DFT results

crystal & symmetry & theory & remark & mixing enthalpy with respect to R3m ZnInAsTe and R3m ZnInPTe [meV/atom] \\
\hline
Zn3In3As2PTe3 & Cm & WC & doubtful: it includes the strain energy of another functional's geometry & -0.005 \\